DFT results

crystal, space group, theory, compression modulus [GPa]
cubic CoZn, Pm-3m, r2SCAN, 116
triclinic SrBiVO5, P-1, r2SCAN, 42
monoclinic ThCoAl, C2/m, r2SCAN, 102
orthorhombic TmNiSi2, Cmcm, PBE, 128
Heusler Ba2HgSn, -, r2SCAN+rVV10, 30
trigonal SnSb2, P-3m1, r2SCAN, 58
orthorhombic Hf2Ga2Sn, Fdd2, r2SCAN, 118
monoclinic LaBC5, C2, r2SCAN, 169
cubic NiZnSi, F-43m, r2SCAN, 142
FeB-type HfB, -, PBE, 195
hexagonal GdIrSnH2, P6_3/mmc, r2SCAN, 111
CsB3O5, P212121, r2SCAN+rVV10, 33
NbCrNi2Sn2, P63/mmc, r2SCAN, 142
orthorhombic YScGe2, Amm2, r2SCAN, 90
Pt2CuZn, P4/mmm, r2SCAN, 206
tetragonal LuB2C2, P4/mbm, r2SCAN, 193